r2SCAN + spin-orbit coupling predicts that C14H14ClN3O (P-1) has a valence spin splitting of 0.00 meV, a valence spin splitting coefficient α of 0.00 eV Å, a conduction spin splitting of 0.00 meV and a conduction spin splitting coefficient α of 0.00 eV Å. r2SCAN + spin-orbit coupling predicts that TlInSn₂Br₆ (R3) has a valence spin splitting of 21 meV, a valence spin splitting coefficient α of 0.15 eV Å and a conduction spin splitting of 110 meV. r2SCAN + spin-orbit coupling predicts that Rb₃SrPb₂F₉ (P-3m1) has a valence spin splitting of 0.00 meV, a valence spin splitting coefficient α of 0.00 eV Å, a conduction spin splitting of 0.00 meV and a conduction spin splitting coefficient α of 0.00 eV Å. r2SCAN + spin-orbit coupling gives NaLiSnF₆ (P-31c) a valence spin splitting of 0.00 meV, a valence spin splitting coefficient α of 0.00 eV Å, a conduction spin splitting of 0.00 meV and a conduction spin splitting coefficient α of 0.00 eV Å. r2SCAN + spin-orbit coupling gives C₁₀H₈ClN (Pca2₁) a valence spin splitting of 0.00 meV and a conduction spin splitting of 0.00 meV. r2SCAN + spin-orbit coupling predicts that C8H40N4O16P4 (P21/c) has a valence spin splitting of 0.00 meV, a valence spin splitting coefficient α of 0.00 eV Å, a conduction spin splitting of 0.00 meV and a conduction spin splitting coefficient α of 0.00 eV Å. r2SCAN + spin-orbit coupling predicts that Ca₄CuP₃ (P6₃/mmc) has a valence spin splitting of 0.00 meV, a valence spin splitting coefficient α of 0.00 eV Å, a conduction spin splitting of 0.00 meV and a conduction spin splitting coefficient α of 0.00 eV Å. r2SCAN + spin-orbit coupling gives RaMgS₂ (Pmmn) a valence spin splitting of 0.00 meV, a valence spin splitting coefficient α of 0.00 eV Å, a conduction spin splitting of 0.00 meV and a conduction spin splitting coefficient α of 0.00 eV Å. r2SCAN + spin-orbit coupling predicts that C₆H₈Ag₂N₄O₆S (P-1) has a valence spin splitting of 0.00 meV, a valence spin splitting coefficient α of 0.00 eV Å, a conduction spin splitting of 0.00 meV and a conduction spin splitting coefficient α of 0.00 eV Å. r2SCAN + spin-orbit coupling predicts that C₁₇H₁₄O₆ (P-1) has a valence spin splitting of 0.00 meV, a valence spin splitting coefficient α of 0.00 eV Å, a conduction spin splitting of 0.00 meV and a conduction spin splitting coefficient α of 0.00 eV Å. r2SCAN + spin-orbit coupling gives InBr (Cmcm) a valence spin splitting of 0.00 meV, a valence spin splitting coefficient α of 0.00 eV Å, a conduction spin splitting of 0.00 meV and a conduction spin splitting coefficient α of 0.00 eV Å. r2SCAN + spin-orbit coupling gives Rb₅Br₄Cl (I4/mmm) a valence spin splitting of 0.00 meV, a valence spin splitting coefficient α of 0.00 eV Å, a conduction spin splitting of 0.00 meV and a conduction spin splitting coefficient α of 0.00 eV Å. r2SCAN + spin-orbit coupling gives Al(SeO₄)F (C2/c) a valence spin splitting of 0.00 meV, a valence spin splitting coefficient α of 0.00 eV Å, a conduction spin splitting of 0.00 meV and a conduction spin splitting coefficient α of 0.00 eV Å. r2SCAN + spin-orbit coupling gives C₈H₁₂IN₃ (P-1) a valence spin splitting of 0.00 meV, a valence spin splitting coefficient α of 0.00 eV Å, a conduction spin splitting of 0.00 meV and a conduction spin splitting coefficient α of 0.00 eV Å. r2SCAN + spin-orbit coupling gives NaSr2AlP3 (C2/m) a valence spin splitting of 0.00 meV, a valence spin splitting coefficient α of 0.00 eV Å, a conduction spin splitting of 0.00 meV and a conduction spin splitting coefficient α of 0.00 eV Å. r2SCAN + spin-orbit coupling gives Tl6IBr5 (C2/m) a valence spin splitting of 0.00 meV, a valence spin splitting coefficient α of 0.00 eV Å, a conduction spin splitting of 0.00 meV and a conduction spin splitting coefficient α of 0.00 eV Å. r2SCAN + spin-orbit coupling gives C₂₆H₃₄N₄O₆S₂ (P-1) a valence spin splitting of 0.00 meV, a valence spin splitting coefficient α of 0.00 eV Å, a conduction spin splitting of 0.00 meV and a conduction spin splitting coefficient α of 0.00 eV Å. r2SCAN + spin-orbit coupling predicts that MgTiSiO₅ (P1) has a valence spin splitting of 0.00 meV and a conduction spin splitting of 0.00 meV. r2SCAN + spin-orbit coupling gives Al₄SnSe₇ (Pc) a valence spin splitting of 15 meV, a valence spin splitting coefficient α of 0.08 eV Å and a conduction spin splitting of 78 meV. r2SCAN + spin-orbit coupling predicts that SrBe₂Si₂O₇ (Pmn2₁) has a valence spin splitting of 0.00 meV and a conduction spin splitting of 0.00 meV. r2SCAN + spin-orbit coupling predicts that Rb₂LiAuH₄ (Fddd) has a valence spin splitting of 0.00 meV, a valence spin splitting coefficient α of 0.00 eV Å, a conduction spin splitting of 0.00 meV and a conduction spin splitting coefficient α of 0.00 eV Å. r2SCAN + spin-orbit coupling predicts that YBrCl₂ (C2/m) has a valence spin splitting of 0.00 meV, a valence spin splitting coefficient α of 0.00 eV Å, a conduction spin splitting of 0.00 meV and a conduction spin splitting coefficient α of 0.00 eV Å. r2SCAN + spin-orbit coupling gives Ba₂NiH₆ (Cmce) a valence spin splitting of 0.00 meV, a valence spin splitting coefficient α of 0.00 eV Å, a conduction spin splitting of 0.00 meV and a conduction spin splitting coefficient α of 0.00 eV Å. r2SCAN + spin-orbit coupling gives AcCdPO (P4/nmm) a valence spin splitting of 0.00 meV, a valence spin splitting coefficient α of 0.00 eV Å, a conduction spin splitting of 0.00 meV and a conduction spin splitting coefficient α of 0.00 eV Å.